Computed values

Compound & Symmetry & Case & Theory & Remark & Result \\
\hline
ZrCrAlC & P-6m2 & (11-20) surface, 7.7 Å film & r2SCAN meta-GGA & doubtful: it includes the strain energy of another functional's geometry & surface energy σ 1.94 J m-2 \\
Al₄InP₅ & I4̄ & selenium dopant on a phosphorus site (next to 4 Al), 1 out of 15 & r2SCAN meta-GGA & - & cell parameter a 8.778 angstrom; unit cell dimension c 5.594 angstrom; mean distance between the dopant and its 4 nearest neighbours 2.539 angstrom; per-atom volume change ΔV/V0 0.460 % \\
NbSeTe & R3m & 2D sheet, 2-layer slab & r²SCAN+D3(BJ) & - & mean distance to the closest neighbouring atom 2.665 angstrom; z_max − z_min of the atomic positions 10.12 angstrom; mean interlayer distance 6.648 angstrom \\
Nb₂Ta₃TiC₃ & P3m1 & neutral tantalum vacancy defect (site 1 of 3), supercell of 36 atoms & r²SCAN+rVV10 & - & average DOS within approximately ±0.4 eV of the Fermi level 0.535 states/eV per atom \\
Au₂RhY & I4̄m2 & (100) face, slab thickness = 10.4 Å & DFT (PBEsol) & - & electron work function 3.91 eV \\
ScCu2O4 & I41/a & neutral Cu vacancy, 28-atom cell & BEEF-vdW & - & average DOS within approximately ±0.4 eV of the Fermi level 0.279 states/eV per atom; spin polarization near EF 3.84 %; total magnetic moment per cell 0.251 μ_B; maximum local spin moment 0.081 μ_B \\
Mo₃S₃SeTe₂ & Cm & 2D sheet, 2-layer slab & HSE06+D3 & - & mean distance to the closest neighbouring atom 2.465 angstrom; z_max − z_min of the atomic positions 10.39 angstrom; mean interlayer distance 6.773 angstrom \\
Al₄Ga₂N₅As & Cm & neutral aluminum antisite on the gallium site (next to 4 N), pure-element reservoirs, 24-atom supercell & DFT-LDA & doubtful: it includes the strain energy of another functional's geometry & defect formation enthalpy ΔHf -1.70 eV \\